DFT results

compound	space group	system	theory	work function [eV]
PbMgO<sub>2</sub>	P4/nmm, no. 129	(100) face, 4.8 Å thick film	DFT (PBE)	4.36
TiNiSi2	-	(100) film, about 8 Å thick (on the ordered crystal's own axes), with Hf for the outermost Ti	DFT (PBE)	4.07
W2MoN3	P-62m	(10-10) surface, 12.9 Å film	DFT (r2SCAN)	4.64
CsCl-type LiAg	Pm-3m, no. 221	(110) face, 6.7 Å thick film	DFT (LDA)	3.80